Calculated properties

Compound  Space group  System  Theory  Remark  Result
Zr5Ru  P4/mmm, no. 123  (110) surface, 6.9 Å film  EV93  -  density of states within about 0.2 eV of the Fermi level 1.234 states/eV per atom
HfZrPt2GaBi  I-4  -  DFT (PBEsol)  -  mean electron mass 0.75 electron masses
Sr3Fe2CoO9  P-3m1, no. 164  Ta incorporated on the Sr sublattice (TaSr) (site 1 of 2), 1 in 9  hybrid DFT (HSE06)  doubtful: the cells may be in different spin or electronic states, so their differences needn't come from the stated change  substitution energy 0.0 eV
CsTaP2O8  C2/m, no. 12  -  hybrid DFT (HSE06)  -  mean distance from P to its 4 nearest neighbours 1.529 Å